Simulation summary

## alpha-quartz SiO2, +1% biaxial strain in the (0001) plane
PBEsol results
remark: doubtful
hole mass (harmonic mean over directions): 3.338 m_e

## rhombohedral PbMgSe2 in No. 166, on the lattice of PbCdSe2
PBEsol results
shear modulus (Hill average): 27.59 GPa
Young's modulus (Hill average): 69.99 GPa
elastic constant C11: 81.19 GPa
elastic constant C12: 31.45 GPa
elastic constant C13: 36.17 GPa

## rock salt LuS in No. 225
PBEsol+D3(BJ) results
elastic constant C44: 23.80 GPa
Drude plasma energy (mean over directions): 7.608 eV
resistivity times mean free path, ρλ (mean over directions): 8.972 10⁻¹⁶ Ω m²
Poisson's ratio (Hill average): 0.300
longitudinal speed of sound in a polycrystal: 4.560 km/s
transverse speed of sound in a polycrystal: 2.436 km/s

## c-BN, +3% biaxial strain in the (001) plane
HSE06@PBE results
calculated band gap: 5.04 eV
expt.: unstrained BN (cubic, F-43m): band gap 6.4 eV